Computed values

orthorhombic ordered Zr₀.₅Ti₀.₅Si (space group Pmc2₁), (010) face, slab thickness = 5.1 Å / DFT-PBEsol / nearest-neighbor distance averaged over all atoms: 2.509 Å / height difference between the highest and lowest nuclei in the film: 4.216 Å / smallest interatomic separation: 2.392 Å